Computed values

We ran r2SCAN on Sc2PS (R-3m) and found that its bulk modulus K is 102 GPa. We ran r2SCAN on ZrPd4Zn2In (P4/mmm) and found that its average interband contribution to Im(ε) in the 800–2500 nm range is 24. When the zirconium gold carbide Zr3AuC (Cmcm) is calculated with r2SCAN, the N(EF) is 0.55 per eV per atom. When CaCuF4 (Pnc2) is calculated with r2SCAN+U, the magnetization is 0.16 T. We ran r2SCAN on the Zr-Pd-Zn compound ZrPdZn (Immm) and found that its imaginary part of the dielectric constant due to interband transitions at 0.5 eV is 59, its imaginary part of the dielectric constant due to interband transitions at 0.75 eV is 33, its imaginary part of the dielectric constant due to interband transitions at 1 eV is 28, its imaginary part of the dielectric constant due to interband transitions at 1.25 eV is 29, its imaginary part of the dielectric constant due to interband transitions at 1.5 eV is 37 and its imaginary part of the dielectric constant due to interband transitions at 2 eV is 26. We ran r2SCAN on CaAu2Al (R-3m) and found that its Bader partial charge averaged over Ca sites is 1.47 e, its Bader partial charge averaged over Au sites is -1.58 e and its Bader partial charge averaged over Al sites is 1.69 e. When the Pd-Au-Zn compound Pd2AuZn5 (I4/mmm) is calculated with r2SCAN, the stiffness coefficient c11 is 186 GPa, the stiffness coefficient c12 is 87.1 GPa, the stiffness coefficient c13 is 124 GPa, the stiffness coefficient c33 is 139 GPa, the stiffness coefficient c44 is 61.6 GPa and the stiffness coefficient c66 is 26.8 GPa. When Rb4ScSbCl12 (P4/mmm) is calculated with r2SCAN+rVV10, the electric field gradient Vzz at Rb is -1.38 ×10²¹ V/m², the η of the EFG at Rb is 0.24, the absolute value of the nuclear quadrupole coupling constant of rubidium is 4.44 MHz, the Rb NQR frequency ν_NQR (highest line) is 2.24 MHz, the electric field gradient Vzz at Sc is 0.41 ×10²¹ V/m² and the η of the EFG at Sc is 0.00.